With HSE, we obtain for a neutral N interstitial in Ba5F2N4Ta [Amm2, #38] (36-atom host supercell) a DOS within ~0.4 eV of EF of 0.000 states/eV per atom. Calculations on Ag7Sn [Fm-3m] with PBEsol+D3(BJ) (remark: doubtful) yield a DOS within ~0.4 eV of EF of 0.300 states/eV per atom.